DFT results

Task: estimate the r2SCAN+rVV10 result for SiH2(NEt2)2 adsorbed on fluorinated wurtzite ZnO(10-10), with 11.9 F per nm² (molecular adsorbate, areal density 0.50 nm⁻²) (remark: the surface is metastable, as it has a lower form; a bond of the surface opens).
Answer: shortest interfacial N-Zn bond, adsorbate N to substrate Zn 2.03 angstrom, largest adsorption-induced change in Si-N bond length 0.110 angstrom, largest adsorption-induced change in C-N bond length 0.044 angstrom and largest adsorption-induced change in Si-H bond length -0.012 angstrom